compound  symmetry  method  result
Li2TiCl6  P-31m  r2SCAN+rVV10  computed E_gap 2.41 eV
Ba1 Mg1 O2  P3_121  AMSET without the carriers' screening of phonons (r2SCAN's bands fitted to HSE06's, with spin-orbit coupling)  fraction of electron scattering due to polar phonons in the pure crystal at 900 K 99 %; n-type power factor anisotropy at 900 K (AMSET, best-axis peak over worst-axis value at the same doping) 1.1; maximum n-type power factor along the best axis at 900 K (AMSET) 1.9 μW/(cm K²); σ (AMSET, ne = 10¹⁹ cm⁻³, T = 900 K) 8 S/cm; μe (n = 10¹⁹ cm⁻³, 900 K, AMSET) 5 cm2/V·s